Computed values

We ran GGA-PBEsol on CdSr2O3 (I4/mmm, tetragonal) and found that its electron effective mass m* is 0.31 m_e.
We ran TASK on ZnSiPBi (Cc, monoclinic) and found that its electron effective mass m* is 0.37 m_e.
When AuCs2H5 (I4mm, tetragonal) (-3% biaxial strain in the (001) plane, other dimensions held) is calculated with r²SCAN, the electron effective mass m* is 0.70 m_e.
We ran r²SCAN on RbLaSe2 (R-3m) and found that its electron effective mass m* is 0.65 m_e.
When ordered SnMgSe0.5Te1.5 (P3m1, trigonal) is calculated with r²SCAN+rVV10, the electron effective mass m* is 0.45 m_e.
When wurtzite magnesium telluride (P6_3mc, hexagonal) (-1.5% uniaxial strain along [11-20]) is calculated with GGA-PBEsol, the electron effective mass m* is 0.17 m_e.
When cinnabar (HgS) (P3221) (at 1 GPa) is calculated with rev-vdW-DF2, the electron effective mass m* is 0.75 m_e. In experiments on HgS (β, F-43m) at ambient pressure, the electron mass is 0.028 m_e.
When CaK2I4 (C2/m) is calculated with HSE06 (remark: doubtful), the electron effective mass m* is 0.64 m_e.
When TlK2PO4 (Imm2, orthorhombic) is calculated with HSE06 (remark: doubtful), the electron effective mass m* is 0.98 m_e.
We ran GGA-PBEsol on Ga2Li2SiS6 (Cc, monoclinic) and found that its electron effective mass m* is 0.43 m_e.
We ran GGA-PBEsol on CuNa4I5 (R-3m, rhombohedral) (remark: doubtful) and found that its electron effective mass m* is 0.25 m_e.
When Al2Ge2O7 (C2/c, monoclinic) is calculated with r²SCAN, the electron effective mass m* is 0.40 m_e.
We ran r²SCAN on Pb3GeS4 (Pmn2_1, orthorhombic) and found that its electron effective mass m* is 0.27 m_e.
We ran r²SCAN+D3(BJ) on C16H4Cl4N4 (P-1, triclinic) and found that its electron effective mass m* is 4.12 m_e.
When WMg4Te3O16 (C2, monoclinic) is calculated with GLLB-SC, the electron effective mass m* is 0.66 m_e.
When orthorhombic germanium(II) selenide (-0.75% uniaxial strain along [010]) is calculated with TM, the electron effective mass m* is 0.25 m_e.